Simulation summary

DFT-LDA gives a 2D sheet of Mn2SeTe (No. 99) (3 ML) (remark: doubtful) a work function of 4.16 eV. DFT (PBEsol) predicts that a (001) slab of Cu2MnSn (No. 63) (8.6 Å slab) has a work function of 4.39 eV. rSCAN gives a (0001) slab of LiAg2 (No. 164) (20.5 Å slab) a work function of 4.04 eV. DFT (r2SCAN) predicts that a (001) slab of AuO2 (No. 141) (7.1 Å slab) has a work function of 6.61 eV. DFT (PBE) gives a (001) slab of NiSi (No. 59) (9.4 Å slab) a work function of 4.66 eV. When NiSi (Pnma) is measured, the work function is 4.84 eV. DFT (PBE) predicts that the (100) surface of TaNb3N4 (Imm2) (4.4 Å film) has a work function of 3.97 eV. DFT (PBEsol) predicts that a slab cut parallel to the (110) plane of Ra (roughly 11 Å in thickness, outermost Ra sites occupied by Ba) has a work function of 2.42 eV. DFT (r2SCAN) predicts that a (001) slab of rock salt ErP (5.6 Å slab) (remark: not the ground state) has a work function of 4.04 eV.